Formula, Case, Method, Remark, Result
gas-phase dissociation SnCl2(NEtMe)⁻ → SnCl(NEtMe)⁻ + Cl, -, ωB97M-V//ωB97X-D3(BJ), not checked against measurements, dissociation energy (T = 0 K) 4.46 eV
inward diffusion of H at the Al(111) surface, "2.0 H atoms/nm², from its most stable site on the surface to that up to 2.15 Å deep", BEEF-vdW on rescaled rev-vdW-DF2 geometries, -, zero-point-exclusive overall barrier height 0.63 eV
clean m-ZrO2(-111), "etch step HF(g) → F (on 1 Zr) + H (on 1 O) (HF splitting its H-F bond, starting over Zr and O), cell area 1.33 nm²", r²SCAN+rVV10, not checked against measurements; no saddle was found; the barrier from the intact adsorbed state is unknown, activation energy referenced to the starting configuration of the path 0.00 eV
amorphous InGaZnO4 of low density (5.24 g/cm³), "In atom (bonded to 4 O; to 5 O without the defect; 2.55 Å from the defect) at an O vacancy (charge +2; the missing O was bonded to 2 In and 1 Ga; nearest metals In at 2.4 Å, Ga at 2.5 Å, In at 2.6 Å, Ga at 3.2 Å and In at 3.4 Å)", HSE06 on r²SCAN geometries, "such values missed their lab check, which had only other elements; a learned potential made the glass", ¹¹⁵In NMR quadrupolar coupling parameter C_Q 356 MHz